Compound & Theory & Remark & Result \\
\hline
a single Hf adatom on bare AlN(10-10) & transition-state theory on HSE06//r2SCAN+rVV10 with r2SCAN+rVV10's prefactor & the same calculation in r2SCAN+rVV10 missed its lab check on barriers; the adatom is metastable, as it's lower once it enters or rearranges the surface & jump rate per path along the easiest diffusion direction at 25 °C 0.00013 s⁻¹; jump rate per path along the easiest diffusion direction at 100 °C 0.30 s⁻¹; jump rate per path along the easiest diffusion direction at 250 °C 2000 s⁻¹; jump rate per path along the easiest diffusion direction at 400 °C 270000 s⁻¹ \\
single V adatom on the adsorbate-free Ti-terminated TiN(111) face & transition-state theory on RPBE with rev-vdW-DF2's prefactor & the same calculation in r2SCAN+rVV10 missed its lab check on barriers; the search for paths was incomplete; the program warned about an electronic state; the slab's magnetism may be an artefact & jump rate per path along the easiest diffusion direction at 25 °C 1.6e+10 s⁻¹; jump rate per path along the easiest diffusion direction at 100 °C 4.4e+10 s⁻¹ \\